formula	space group	system	functional	result
ordered ZrS₁.₂₅Se₀.₇₅	-	2D sheet, +3.2% biaxial strain in its plane	HSE06@PBE	calculated electronic band gap 1.99 eV
Ge4Sb2BrI	Cm	-	DFT (PBEsol)	E_form -0.05 eV per atom
HfNbN₂	Pmmn, No. 59	-	PET-OMat-S (machine-learned potential)	G_Hill 156.6 GPa; E_VRH 397.4 GPa; ν (Hill average) 0.269; isotropic aggregate VP 6.702 km s⁻¹; S-wave velocity of the polycrystalline material 3.770 km s⁻¹; Debye temperature derived from elastic moduli 556.9 K
NiPt	P3m1, No. 156	-	DFT (PBE)	lattice parameter along the a axis 2.707 Å; unit-cell parameter c 12.85 Å; mass density 15.50 g/cc; mean distance to the closest neighbouring atom 2.572 Å; distance from nickel to the closest atom in its first coordination shell 2.454 Å; longest Ni bond length in the first coordination shell 2.707 Å